Within r2SCAN+D3(BJ), a sheet of MoW2S3Te3 (remark: doubtful: the cell and its end members may not have kept one structure) is found to have an energy of mixing from WSTe and MoSTe as such sheets of -2.935 meV/atom. Within r²SCAN, a sheet of MoW3S4Te4 (remark: doubtful: the cell and its end members may not have kept one structure) is found to have an energy of mixing from WSTe and MoSTe as such sheets of -2.269 meV/atom. An isolated sheet of Mo$_{3}$WS$_{4}$Te$_{4}$ was studied in PET-MAD-S 1.6 (machine-learned potential) (remark: doubtful: the cell and its end members may not have kept one structure), where its energy of mixing from WSTe and MoSTe as such sheets equals 2.288 meV/atom. An isolated sheet of MoWS$_{2}$Te$_{2}$ was studied in PET-MAD-S 1.6 (machine-learned potential) (remark: doubtful: the cell and its end members may not have kept one structure), where its energy of mixing from WSTe and MoSTe as such sheets equals 3.447 meV/atom.